We ran r2SCAN on ScAl2B6(10-12) surface in P6/mmm and found that its specific surface energy is 1.99 J m⁻².
When C2HN7O6(12-1) surface in P2_1/c is calculated with r2SCAN+rVV10, the specific surface energy is 0.17 J m⁻².
When the (101) surface of anti-Ruddlesden–Popper Ca4As2O in I4/mmm is calculated with r2SCAN+rVV10, the specific surface energy is 0.95 J m⁻².
We ran r2SCAN on AgHg2InS4(101) surface in I-42m and found that its specific surface energy is 0.29 J m⁻².
We ran r2SCAN on CaLaGa3OS6(201) surface in Cmm2 and found that its specific surface energy is 0.67 J m⁻².
We ran r2SCAN on the (0001) surface of InSbSe in P-3m1 and found that its specific surface energy is 0.04 J m⁻².
When Ho3AlN(110) surface in Pm-3m is calculated with r2SCAN, the specific surface energy is 1.53 J m⁻².
We ran r2SCAN on RbZn4(BO3)3(101) surface in P2/c and found that its specific surface energy is 0.83 J m⁻².
When In2SbTe3(001) surface in Immm is calculated with RPBE, the specific surface energy is 0.07 J m⁻².
When the (210) surface of ZrCuSn in Pnma is calculated with r2SCAN, the specific surface energy is 1.48 J m⁻².
When the (010) surface of Mg2CdS3 in Fdd2 is calculated with r2SCAN, the specific surface energy is 0.58 J m⁻².
When In4TiO8(111) surface in C2/m is calculated with r2SCAN, the specific surface energy is 1.05 J m⁻².
We ran r2SCAN on MgNi4Zn8(100) surface in I4/mmm (spin polarisation off) and found that its specific surface energy is 1.35 J m⁻².
When Ca5In2Sb6(041) surface in Pbam is calculated with r2SCAN+rVV10, the specific surface energy is 0.72 J m⁻².
We ran r2SCAN+rVV10 on the (0001) surface of Ba2RhAg in P63/mmc and found that its specific surface energy is 0.28 J m⁻².
We ran r2SCAN+rVV10 on BaYCuTe3(011) surface in Cmcm and found that its specific surface energy is 0.51 J m⁻².